First-principles data

Formula, Space group, System, Method, Remark, Result, lab value
TcBaO3, "Pm-3m, cubic", -, HSE06, -, maximum on-site magnetic moment 1.62 Bohr magnetons; spontaneous magnetization 0.00 T; energy of the lowest non-ferromagnetic order relative to the ferromagnetic state -376 meV per magnetic atom, -
SnZnCuCrVMg, "Cmcm, orthorhombic", -, r2SCAN, -, formation energy from the elements -0.05 eV atom⁻¹, -
CuTa2Zr2C3, "P63/mmc, hexagonal", -, r2SCAN, -, rigidity modulus 121.7 GPa; Young's modulus 307 GPa, -
SnFe2Zr2, "P4/mbm, tetragonal", -, r2SCAN, -, rigidity modulus 60 GPa; Young's modulus 153 GPa, -
PrK2Cl5, "Pnma, orthorhombic", -, r2SCAN+rVV10, 4f moments left out, net magnetic moment μ 0.00 μB/atom, -
SnMoBa2As4, "P-1, triclinic", -, r2SCAN, -, atomic volume 29.5 Å³/atom, -
Pt5Fe2Hf, "I4/mmm, tetragonal", -, r2SCAN, the crystal is unstable, exothermicity of reaction with solid S 0.89 eV per S atom, -
anatase (titanium dioxide), -, -, r2SCAN+rVV10, -, ρ 3.91 g/cc; E_coh per atom 6.91 eV atom⁻¹, "density = 3.79 g/cm³ (anatase, single crystal), cohesive energy = 6.5625 eV per atom (anatase, 0 K)"
Cs7CNBr6, "R3, rhombohedral", -, HSE06, with a line 75% as strong at 2170 cm⁻¹, frequency of the most intense Raman mode above 50 cm⁻¹ calculated with HSE06 73 cm^-1, -
FePdSbO5, P-1, -, r2SCAN+U+rVV10, -, maximum on-site magnetic moment 3.87 Bohr magnetons; spontaneous magnetization 0.00 T; energy of the lowest non-ferromagnetic order relative to the ferromagnetic state -11 meV per magnetic atom, -
CoSbO3, P21/c, -, r2SCAN+U+rVV10, -, calculated band gap Eg 2.02 eV, -
Sn3InLiCs4, "Cc, monoclinic", -, HSE06, -, calculated minimum direct energy gap 1.11 eV; calculated band gap with SOC 1.10 eV, -
MnLa2PN2, "P4/mmm, tetragonal", -, r2SCAN, -, maximum on-site magnetic moment 2.93 Bohr magnetons; spontaneous magnetization 0.00 T; energy of the lowest non-ferromagnetic order relative to the ferromagnetic state -253.7 meV per magnetic atom, -
InCoTeO5, "Pc, monoclinic", -, r2SCAN+U+rVV10, -, ρ 6.63 g/cc; E_hull (compound itself excluded from the hull) 123 meV atom⁻¹, -
GdB2C, R-3m, -, r2SCAN, the magnetic order is undecided, net magnetic moment μ 0.00 μB/atom, -
IrMn2O6, "P42/mnm, tetragonal", -, r2SCAN+U, -, maximum on-site magnetic moment 2.94 Bohr magnetons; spontaneous magnetization 0.65 T; magnitude of the spin polarisation of the Fermi-level density of states 100 %; energy of the lowest non-ferromagnetic order relative to the ferromagnetic state 31 meV per magnetic atom, -
HfAl2CaO6, "Pbca, orthorhombic", -, r2SCAN, -, ρ 4.94 g/cc; E_hull (compound itself excluded from the hull) 18 meV atom⁻¹; E_coh per atom 6.74 eV atom⁻¹, -
Ni3ZnO4, "Cmmm, orthorhombic", -, r2SCAN+U, -, ρ 6.82 g/cc; E_hull (compound itself excluded from the hull) 33 meV atom⁻¹, -
Ti2Mg2Se5, "I4/mmm, tetragonal", -, r2SCAN+rVV10, -, formation energy from the elements -1.27 eV atom⁻¹, -
Ga2Ni2O5, "Cm, monoclinic", -, r2SCAN+U, -, maximum on-site magnetic moment 1.68 Bohr magnetons; spontaneous magnetization 0.00 T; energy of the lowest non-ferromagnetic order relative to the ferromagnetic state -43 meV per magnetic atom, -
Mn2GaC, R-3m, -, r2SCAN, -, ρ 7.03 g/cc; E_hull (compound itself excluded from the hull) 28 meV atom⁻¹; E_coh per atom 4.37 eV atom⁻¹; DOS at the Fermi level 0.27 per eV per atom, Mn2GaC (P63/mmc): density = 6.96 g/cm³ (theoretical density from lattice parameters)
PdMnF4, "R-3, rhombohedral", -, r2SCAN+U+rVV10, -, atomic volume 12.2 Å³/atom, -
BiCdNa, "Pnma, orthorhombic", (112) slab, r2SCAN, -, vacuum work function 3.84 eV, -
CaFe2Ge2, C2/m, (100) surface, r2SCAN, -, vacuum work function 2.38 eV, -
GaMn4V3, "Im-3m, cubic", -, PBEsol, -, incompressibility 233 GPa, -
Y4C6N2(N2)3(CN2)6, P1, -, r2SCAN+rVV10, the magnetic order is undecided, maximum on-site magnetic moment 0.13 Bohr magnetons; spontaneous magnetization 0.01 T; magnitude of the spin polarisation of the Fermi-level density of states 53 %, -
Ge2TeO6, "P-31m, trigonal", -, r2SCAN, -, net magnetic moment μ 0.00 μB/atom, -
ZrFeO4, "Pc, monoclinic", -, r2SCAN+U, -, net magnetic moment μ 0.00 μB/atom, -
Al3Mn4Mo2Ti3C6, "Cmcm, orthorhombic", -, PBEsol, -, net magnetic moment μ 0.00 μB/atom, -
MoCa3O5, "C2/m, monoclinic", -, r2SCAN, -, atomic volume 13.8 Å³/atom, -
CrPoI, "F-43m, cubic", -, r2SCAN, -, magnetisation μ_0M computed with the r²SCAN functional 0.00 T, -
cristobalite-type boron arsenate, -, (100) slab, r2SCAN+rVV10, -, ionization potential 9.04 eV, -